DFT results

compound & case & theory & remark & monolayer thickness (from the uncoated surface's top atom to the molecules', not counting H) [Å] \\
\hline
bare Al(111) & ordered monolayer of the phosphonic acid C8H19O3P (R-PO(OH)2 → RPO3H* + ½ H2, R = octyl), 4.84 molecules per nm², 1 per cell & rev-vdW-DF2 & this kind of calculation missed its lab check & 11.5 \\